C20H24N2O10 [P-1]
functional: r2SCAN+rVV10
nearest neighbours (H–O): 0.96 Å
nearest neighbours (H–N): 1.04 Å
nearest neighbours (C–H): 1.08 Å
nearest neighbours (C–O): 1.23 Å
nearest neighbours (C–C): 1.38 Å

cubic U3Co3Sb4 [I-43d]
functional: r²SCAN
quadrupole coupling size (Sb): 96.7 MHz
highest NQR line (Sb): 29.0 MHz

orthorhombic PtTi6N4 [Cmcm]
functional: r²SCAN
mean Bader charge (Pt): -2.17 e
mean Bader charge (Ti): 1.60 e
mean Bader charge (N): -1.86 e

trigonal Rb3KMn2Cl9 [P-3m1]
functional: HSE
calculated band gap: 0.00 eV

orthorhombic Ba3Pd4Sb4 [Pmmm]
functional: r2SCAN+rVV10
elastic constant (C44): 21.5 GPa
elastic constant (C55): 32.8 GPa
elastic constant (C66): 31.0 GPa

tetragonal Ca5Au2N4 [P4/ncc]
functional: r²SCAN
distance to the next valence band: 0.00 eV

tetragonal Co4NiGa5 [P4/mmm]
functional: r²SCAN
mean Bader charge (Co): -0.32 e
mean Bader charge (Ni): -0.35 e
mean Bader charge (Ga): 0.33 e

hexagonal Ba2CaZn6 [P6/mmm]
functional: r²SCAN
resistivity times mean free path along worst axis: 17.8 ×10⁻¹⁶ Ω m²

trigonal RbZnSbBr6 [P312]
functional: r2SCAN+rVV10
electron mass (in the ab plane): 1.2 m_e
electron mass (along c): 1.6 m_e

monoclinic Pu2OBr3 [C2/m]
functional: r2SCAN+rVV10
energy of formation: -2.36 eV/atom

NpPo [R-3m]
functional: r2SCAN+rVV10
interband ε2 (3 eV): 4.8
interband ε2 (5 eV): 10

Cs2CeS3 [Cmcm]
functional: r2SCAN+rVV10
energy of formation: -1.74 eV/atom